Within r2SCAN, tetragonal Fe2MnScC (space group No. 123) is found to have a total magnetic moment per atom of 1.46 μB per atom. Within PBEsol, the (100) facet of tetragonal MoRbPO5Cl (space group No. 129) (9.7 Å slab) is found to have a total magnetic moment per atom of 0.11 μB per atom. Within AM05, the (101) facet of tetragonal Co4Fe3 (space group No. 139) (8.3 Å slab) is found to have a total magnetic moment per atom of 2.19 μB per atom. The (001) facet of monoclinic Ni8Fe3 (space group No. 12) (8.6 Å slab) was studied in HSE12s (remark: doubtful: the run may have ended in a false, metastable or unconverged electronic or spin state), where its total magnetic moment per atom equals 1.55 μB per atom. A (0001) film of Pd3Ni (about 9 Å thick, with Pt for the outermost Pd) was studied in SOGGA, where its total magnetic moment per atom equals 0.47 μB per atom. VTaGe (space group P-62m) was studied in optPBE-vdW, where its total magnetic moment per atom equals 0.36 μB per atom. Within vdW-DF2, α-PbCl2-type manganese(II) fluoride (remark: not the ground state) is found to have a total magnetic moment per atom of 1.67 μB per atom. Within LDA, the (001) facet of tetragonal AlFe2 (space group No. 141) (22.3 Å slab) is found to have a total magnetic moment per atom of 1.35 μB per atom.